{"formula": "Sc2ZrGa2", "sg": "P4/mbm", "xc": "r2SCAN", "lattice parameter a [Å]": 7.626, "c [Å]": 3.448, "ρ_calc [g/cm3]": 5.310, "average nearest-neighbor distance ⟨dNN⟩ [Å]": 2.772, "shortest interatomic distance [Å]": 2.652}
{"formula": "Mn₄RuCo₃", "sg": "Pmmm", "case": "Zn_Co (site 1 of 2), 1 in 12", "xc": "r2SCAN", "lattice parameter a [Å]": 2.885, "unit-cell parameter b [Å]": 4.130, "c [Å]": 8.248, "average distance from the dopant site to its 8 nearest neighbors [Å]": 2.573, "relative change in volume per atom [%]": 2.247}
{"formula": "Ba₂SrCl₆", "sg": "P6̄2m", "case": "Se_Cl (12-fold site), 1 in 36", "xc": "HSE06", "lattice parameter a [Å]": 8.076, "c [Å]": 4.513, "average distance from the dopant site to its 12 nearest neighbors [Å]": 3.454, "relative change in volume per atom [%]": 0.707}
{"formula": "fergusonite YNbO4", "sg": "C2/c", "case": "Sn substituting for Nb, 1 in 4", "xc": "r2SCAN", "lattice parameter a [Å]": 7.138, "unit-cell parameter b [Å]": 10.97, "c [Å]": 5.130, "average distance from the dopant site to its 4 nearest neighbors [Å]": 1.987, "relative change in volume per atom [%]": 0.805}
{"formula": "CuGa2Te4", "sg": "P-42m", "xc": "r2SCAN", "lattice parameter a [Å]": 5.755, "c [Å]": 6.243}
{"formula": "Ti₆ZnBi", "sg": "P6̄m2", "case": "Pb_Bi, 1 in 6", "xc": "r2SCAN", "lattice parameter a [Å]": 5.824, "c [Å]": 4.742, "average distance from the dopant site to its 12 nearest neighbors [Å]": 2.914, "relative change in volume per atom [%]": -0.039}
{"formula": "La2Ir5B4", "sg": "Fmmm", "case": "Ag substituting for Ir (site 2 of 3), 1 in 15", "xc": "r2SCAN", "lattice parameter a [Å]": 5.535, "unit-cell parameter b [Å]": 10.24, "c [Å]": 11.34, "average distance from the dopant site to its 4 nearest neighbors [Å]": 2.304, "relative change in volume per atom [%]": 0.833}
{"formula": "Fe₂Pt", "sg": "Fd3̄m", "case": "Ni_Pt, 1 in 8", "xc": "r2SCAN", "lattice parameter a [Å]": 6.756, "average distance from the dopant site to its 16 nearest neighbors [Å]": 2.808, "relative change in volume per atom [%]": -0.926}
{"formula": "Hf₂TaS₄Se₂", "sg": "P3̄m1", "case": "Te_S (site 1 of 2), 25% Te", "xc": "r2SCAN+D3(BJ)", "lattice parameter a [Å]": 3.625, "c [Å]": 18.57, "average distance from the dopant site to its 3 nearest neighbors [Å]": 2.861, "relative change in volume per atom [%]": 5.588}
{"formula": "Ti₅Se₄", "sg": "I4/m", "xc": "r2SCAN", "lattice parameter a [Å]": 9.689, "c [Å]": 3.496, "ρ_calc [g/cm3]": 5.620, "average nearest-neighbor distance ⟨dNN⟩ [Å]": 2.603, "mean Se–neighbor distance (6 nearest neighbors) [Å]": 2.619}
{"formula": "TiNb₂Mo₅", "sg": "I4/mmm", "xc": "r2SCAN", "lattice parameter a [Å]": 6.372, "c [Å]": 6.370, "ρ_calc [g/cm3]": 9.161, "average nearest-neighbor distance ⟨dNN⟩ [Å]": 2.759, "mean Nb–neighbor distance (8 nearest neighbors) [Å]": 2.759}
{"formula": "SnGe₅Si₈", "sg": "Imm2", "case": "P_Ge (site 3 of 5), 1 in 10", "xc": "r2SCAN", "lattice parameter a [Å]": 3.936, "unit-cell parameter b [Å]": 3.951, "c [Å]": 39.04, "average distance from the dopant site to its 4 nearest neighbors [Å]": 2.381, "relative change in volume per atom [%]": -1.031}